Simulation summary

We ran DFT (PBE) on CsCl-type ruthenium monosilicide in Pm-3m (remark: doubtful: it includes the strain energy of another functional's geometry) and found that its energy relative to the P213 structure is 5.10 meV/atom.
We ran DFT (PBEsol) on RuGe in F-43m and found that its energy relative to the P213 structure is 940.1 meV/atom.
When CsCl-type CoSi in Pm-3m is calculated with DFT (LDA) (remark: doubtful: it includes the strain energy of another functional's geometry), the energy relative to the P213 structure is 217.1 meV/atom.
We ran DFT (r2SCAN) on CsCl-type osmium monosilicide (remark: doubtful: it includes the strain energy of another functional's geometry) and found that its energy relative to the P213 structure is 28.74 meV/atom.